At the r2SCAN+rVV10 on rev-vdW-DF2 geometries level, an ordered monolayer of the alcohol C8H18O (R-OH → RO* + ½ H2, R = octyl) on adsorbate-free Rh(111) surface (4.02 molecules per nm², 1 per cell) (remark: this kind of calculation missed its lab check; such changes were mostly too negative) shows a work-function modification Δϕ due to the coating of -1.95 eV.
According to BEEF-vdW on rev-vdW-DF2 geometries, an ordered monolayer of the thiol C4H10S (R-SH → RS* + ½ H2, R = butyl) on bare RuAl(110) (3.19 molecules per nm², 2 per cell) (remark: this kind of calculation missed its lab check; r2SCAN+rVV10's magnetism here may be an artefact; such changes were mostly too negative) has a work-function modification Δϕ due to the coating of -1.05 eV.
At the optB88-vdW on rev-vdW-DF2 geometries level, an ordered monolayer of the alkyne C10H18 (R-C≡CH → RCC* + ½ H2, R = octyl) on adsorbate-free Ta(110) surface (3.72 molecules per nm², 2 per cell) (remark: this kind of calculation missed its lab check; such changes were mostly too negative; noisy by about 0.05 eV) shows a work-function modification Δϕ due to the coating of -0.97 eV.
At the BEEF-vdW on rev-vdW-DF2 geometries level, an ordered monolayer of the carboxylic acid C9H18O2 (R-COOH → RCOO* + H*, R = octyl, H* on a surface anion) on clean rutile TiO2(110) slab (2.61 molecules per nm², 1 per cell) (remark: this kind of calculation missed its lab check; sensitive to the slab's thickness; such changes were mostly too negative) shows a change in work function after coating, taken as the vacuum-level step with band bending neglected of -1.33 eV.
At the rev-vdW-DF2 level, an ordered monolayer of the phosphonic acid C10H6F17O3P (R-PO(OH)2 → RPO3H* + H*, R = 1H,1H,2H,2H-perfluorodecyl, H* on a surface anion) on clean rutile GeO2(110) slab (3.74 molecules per nm², 2 per cell) (remark: this kind of calculation missed its lab check; sensitive to the slab's thickness; such changes were mostly too negative; a proton has passed between the heads, so the equation gives their average form) shows a change in work function after coating, taken as the vacuum-level step with band bending neglected of -0.69 eV.
At the BEEF-vdW on rev-vdW-DF2 geometries level, an ordered monolayer of the carboxylic acid C7H5F9O2 (R-COOH → RCOO* + H*, R = 1H,1H,2H,2H-perfluorohexyl, H* on a surface anion) on bare rutile SnO2(110) (1.86 molecules per nm², 2 per cell) (remark: this kind of calculation missed its lab check; sensitive to the slab's thickness; such changes were mostly too negative) shows a change in work function after coating, taken as the vacuum-level step with band bending neglected of -1.48 eV.
At the BEEF-vdW on rev-vdW-DF2 geometries level, an ordered monolayer of the phosphonic acid C6H7O3P (R-PO(OH)2 → RPO3H* + ½ H2, R = phenyl) on unmodified ZrN (100) surface (3.18 molecules per nm², 1 per cell) (remark: this kind of calculation missed its lab check; such changes were mostly too negative) shows a work-function modification Δϕ due to the coating of 0.10 eV.
At the optB88-vdW on rev-vdW-DF2 geometries level, an ordered monolayer of the amine C12H27N (R-NH2 → RNH2*, R = dodecyl) on bare AlN(10-10) (3.24 molecules per nm², 1 per cell) (remark: this kind of calculation missed its lab check; such changes were mostly too negative; protons moved, so the layer isn't quite the equation's product) shows a change in work function after coating, taken as the vacuum-level step with band bending neglected of -0.37 eV.
According to rev-vdW-DF2, an ordered monolayer of the phosphonic acid C6H6F9O3P (R-PO(OH)2 → RPO3H* + H*, R = 1H,1H,2H,2H-perfluorohexyl, H* on a surface anion) on uncovered (10-10) surface of hexagonal wurtzite-type ZnO (2.39 molecules per nm², 2 per cell) (remark: this kind of calculation missed its lab check; such changes were mostly too negative) has a change in work function after coating, taken as the vacuum-level step with band bending neglected of 0.89 eV.
According to BEEF-vdW on rev-vdW-DF2 geometries, an ordered monolayer of the carboxylic acid C7H5F9O2 (R-COOH → RCOO* + ½ H2, R = 1H,1H,2H,2H-perfluorohexyl) on bare Al(111) (2.42 molecules per nm², 1 per cell) (remark: this kind of calculation missed its lab check; such changes were mostly too negative; a thicker slab binds a little more weakly) has a work-function modification Δϕ due to the coating of -0.70 eV.
At the optB88-vdW on rev-vdW-DF2 geometries level, an ordered monolayer of the phosphonic acid C12H27O3P (R-PO(OH)2 → RPO3H* + H*, R = dodecyl, H* on a surface anion) on bare GaN(10-10) (3.04 molecules per nm², 1 per cell) (remark: this kind of calculation missed its lab check; such changes were mostly too negative; protons moved, so the layer isn't quite the equation's product) shows a change in work function after coating, taken as the vacuum-level step with band bending neglected of 0.49 eV.
According to BEEF-vdW on rev-vdW-DF2 geometries, an ordered monolayer of the alcohol C18H38O (R-OH → RO* + ½ H2, R = octadecyl) on unmodified TiN (100) surface (3.74 molecules per nm², 1 per cell) (remark: this kind of calculation missed its lab check; such changes were mostly too negative) has a work-function modification Δϕ due to the coating of 0.11 eV.
At the r2SCAN+rVV10 on rev-vdW-DF2 geometries level, an ordered monolayer of the phosphonic acid C7H9O3P (R-PO(OH)2 → RPO3H* + ½ H2, R = benzyl) on bare Ag(111) (3.47 molecules per nm², 1 per cell) (remark: this kind of calculation missed its lab check; such changes were mostly too negative) shows a work-function modification Δϕ due to the coating of -0.50 eV.
At the r2SCAN+rVV10 on rev-vdW-DF2 geometries level, an ordered monolayer of the phosphonic acid C8H19O3P (R-PO(OH)2 → RPO3H* + H*, R = octyl, H* on a surface anion) on unmodified MgO (100) surface (3.25 molecules per nm², 2 per cell) (remark: this kind of calculation missed its lab check; such changes were mostly too negative) shows a change in work function after coating, taken as the vacuum-level step with band bending neglected of 1.08 eV.
At the rev-vdW-DF2 level, an ordered monolayer of the phosphonic acid C18H39O3P (R-PO(OH)2 → RPO3H* + H*, R = octadecyl, H* on a surface anion) on unmodified RuO2 (110) surface (3.4 molecules per nm², 2 per cell) (remark: this kind of calculation missed its lab check; r2SCAN+rVV10's magnetism here may be an artefact; such changes were mostly too negative; a proton has passed between the heads, so the equation gives their average form; without spin, though the layer may be magnetic) shows a work-function modification Δϕ due to the coating of -0.55 eV.
According to rev-vdW-DF2, an ordered monolayer of the alcohol C10H5F17O (R-OH → RO* + ½ H2, R = 1H,1H,2H,2H-perfluorodecyl) on adsorbate-free Cu(111) surface (2.6 molecules per nm², 1 per cell) (remark: this kind of calculation missed its lab check; such changes were mostly too negative) has a work-function modification Δϕ due to the coating of 0.12 eV.
According to r2SCAN+rVV10 on rev-vdW-DF2 geometries, an ordered monolayer of the phosphonic acid C6H7O3P (R-PO(OH)2 → RPO3H* + ½ H2, R = phenyl) on bare Ni(111) (4.81 molecules per nm², 2 per cell) (remark: this kind of calculation missed its lab check; such changes were mostly too negative) has a work-function modification Δϕ due to the coating of -1.51 eV.
According to r2SCAN+rVV10 on rev-vdW-DF2 geometries, an ordered monolayer of the carboxylic acid C5H10O2 (R-COOH → RCOO* + ½ H2, R = butyl) on bare Pd(111) (3.81 molecules per nm², 1 per cell) (remark: this kind of calculation missed its lab check; r2SCAN+rVV10's magnetism here may be an artefact; such changes were mostly too negative) has a work-function modification Δϕ due to the coating of -0.87 eV.
According to r2SCAN+rVV10 on rev-vdW-DF2 geometries, an ordered monolayer of the thiol C11H25NS (R-SH → RS* + ½ H2, R = 11-aminoundecyl) on adsorbate-free Pt(111) surface (4.28 molecules per nm², 2 per cell) (remark: this kind of calculation missed its lab check; such changes were mostly too negative) has a work-function modification Δϕ due to the coating of -2.49 eV.
According to BEEF-vdW on rev-vdW-DF2 geometries, an ordered monolayer of the thiol C11H22S (R-SH → RS* + ½ H2, R = undec-10-enyl) on adsorbate-free Au(111) surface (5.49 molecules per nm², 2 per cell) (remark: this kind of calculation missed its lab check; without the metal adatoms that real thiolates bind; such changes were mostly too negative; without the herringbone reconstruction) has a work-function modification Δϕ due to the coating of -0.91 eV.
According to optB88-vdW on rev-vdW-DF2 geometries, an ordered monolayer of the alcohol C10H5F17O (R-OH → RO* + ½ H2, R = 1H,1H,2H,2H-perfluorodecyl) on adsorbate-free W(110) surface (3.54 molecules per nm², 1 per cell) (remark: this kind of calculation missed its lab check; such changes were mostly too negative; noisy by about 0.05 eV) has a work-function modification Δϕ due to the coating of -0.01 eV.
At the r2SCAN+rVV10 on rev-vdW-DF2 geometries level, an ordered monolayer of the carboxylic acid C8H8O2 (R-COOH → RCOO* + H*, R = benzyl, H* on a surface anion) on adsorbate-free monoclinic HfO2(-111) surface (2.29 molecules per nm², 1 per cell) (remark: this kind of calculation missed its lab check; such changes were mostly too negative) shows a change in work function after coating, taken as the vacuum-level step with band bending neglected of -1.31 eV.